{"formula": "Hf2WTiO8", "sg": "Pm", "xc": "GGA-PBEsol", "density of states within about 0.4 eV of the Fermi level [states/eV per atom]": 0.354, "spin polarisation near the Fermi level [%]": 25.83, "largest spin moment on one atom [μB]": 0.350}
{"formula": "ordered Zr₀.₁₂₅Ti₀.₈₇₅Si", "sg": "#47", "xc": "GGA-PBE", "density of states within about 0.4 eV of the Fermi level [states/eV per atom]": 0.566}
{"formula": "lanthanum manganese iron silicide (La₄Mn₃FeSi₄)", "sg": "#25", "case": "-1.5% biaxial strain parallel to (001)", "xc": "WC", "density of states within about 0.4 eV of the Fermi level [states/eV per atom]": 0.811, "spin polarisation near the Fermi level [%]": -35.35, "largest spin moment on one atom [μB]": 1.944}
{"formula": "ordered PdPt₃Ge₀.₅Si₃.₅", "sg": "#6", "xc": "r²SCAN", "density of states within about 0.4 eV of the Fermi level [states/eV per atom]": 0.251}
{"formula": "C₈Mo₃Si₅", "sg": "#156", "case": "-0.75% biaxial strain parallel to (0001)", "xc": "r²SCAN", "density of states within about 0.4 eV of the Fermi level [states/eV per atom]": 0.375, "energy relative to the unstrained cell [meV/atom]": 2.133, "mean in-plane stress, positive in tension [GPa]": -3.675}
{"formula": "ruthenium cobalt nickel silicide (RuCo₂NiSi₈)", "sg": "#160", "case": "+1% biaxial strain parallel to (10-10)", "xc": "GGA-PBE", "density of states within about 0.4 eV of the Fermi level [states/eV per atom]": 0.328, "energy relative to the unstrained cell [meV/atom]": 1.884, "mean in-plane stress, positive in tension [GPa]": 2.306}
{"formula": "hafnium titanium molybdenum nitride (HfTi₂Mo₃N₆)", "sg": "#156", "xc": "DFT-LDA", "density of states within about 0.4 eV of the Fermi level [states/eV per atom]": 0.388}
{"formula": "TaNbVN3", "sg": "Pm", "xc": "GGA-PBE", "density of states within about 0.4 eV of the Fermi level [states/eV per atom]": 0.146}
{"formula": "ordered Sn₁.₅Si₁.₅Ge₂C", "sg": "#25", "case": "-1% biaxial strain parallel to (100)", "xc": "DFT-LDA", "density of states within about 0.4 eV of the Fermi level [states/eV per atom]": 0.128}
{"formula": "tantalum aluminum carbide (Ta₂Al₃C₄)", "sg": "#194", "case": "in the unit cell of Zr₂Al₃C₄", "xc": "DFT-LDA", "density of states within about 0.4 eV of the Fermi level [states/eV per atom]": 0.147}
{"formula": "Si3Sb4", "sg": "P63/m", "xc": "rVV10", "density of states within about 0.4 eV of the Fermi level [states/eV per atom]": 0.334}
{"formula": "ordered Zr₀.₂₅Ti₀.₇₅GeSi", "sg": "#5", "case": "uniaxial strain ε = +0.5% along [001]", "xc": "GGA-PBEsol", "density of states within about 0.4 eV of the Fermi level [states/eV per atom]": 0.363, "energy relative to the unstrained cell [meV/atom]": 0.393, "uniaxial stress, positive in tension [GPa]": 1.651}
{"formula": "RuCo4Si10", "sg": "C2/m", "case": "at 8 GPa", "xc": "GGA-PBEsol", "density of states within about 0.4 eV of the Fermi level [states/eV per atom]": 0.296}
{"formula": "monteponite (cadmium oxide)", "xc": "PBE+D3(BJ)", "remark": "doubtful", "density of states within about 0.4 eV of the Fermi level [states/eV per atom]": 0.045}
{"formula": "intermetallic Mg₂LaNi₉", "sg": "#166", "case": "+1% biaxial strain parallel to (0001)", "xc": "r2SCAN+rVV10", "density of states within about 0.4 eV of the Fermi level [states/eV per atom]": 0.853, "spin polarisation near the Fermi level [%]": -46.09, "largest spin moment on one atom [μB]": 0.422}
{"formula": "Ge₂Si₅Sn₅", "sg": "#156", "xc": "DFT-LDA", "density of states within about 0.4 eV of the Fermi level [states/eV per atom]": 0.170}
{"formula": "cubic strontium cobaltite", "case": "ferromagnetic (110) planes stacked antiferromagnetically", "experiment": "SrCoO3 (cubic perovskite, Pm-3m): ordered moment 2.1 μB (polycrystal, for Co, electrochemical synthesis)", "xc": "AM05", "density of states within about 0.4 eV of the Fermi level [states/eV per atom]": 0.870, "largest spin moment on one atom [μB]": 1.818}
{"formula": "MgCr4Te8", "sg": "R-3m", "xc": "DFT-LDA", "density of states within about 0.4 eV of the Fermi level [states/eV per atom]": 0.486, "spin polarisation near the Fermi level [%]": 50.81, "largest spin moment on one atom [μB]": 2.811}
{"formula": "titanium vanadium silicide (TiV₄Si₃)", "sg": "#140", "xc": "GGA-PBE", "density of states within about 0.4 eV of the Fermi level [states/eV per atom]": 0.851}
{"formula": "barium zirconium telluride (Ba₃Zr₂Te₇)", "sg": "#139", "xc": "GGA-PBEsol", "density of states within about 0.4 eV of the Fermi level [states/eV per atom]": 0.211}
{"formula": "C₃PbSi₃Sn", "sg": "#156", "xc": "DFT-LDA", "remark": "doubtful", "density of states within about 0.4 eV of the Fermi level [states/eV per atom]": 0.206}
{"formula": "Y2CoZn4Pb4", "sg": "Pmm2", "xc": "LAK", "density of states within about 0.4 eV of the Fermi level [states/eV per atom]": 0.447}
{"formula": "ordered PtGe₀.₃₇₅Si₀.₆₂₅", "sg": "#8", "xc": "GGA-PBEsol", "density of states within about 0.4 eV of the Fermi level [states/eV per atom]": 0.250}
{"formula": "SSe₇SnW₃", "sg": "#156", "case": "-0.8% biaxial strain parallel to (0001)", "xc": "DFT-LDA", "density of states within about 0.4 eV of the Fermi level [states/eV per atom]": 0.172}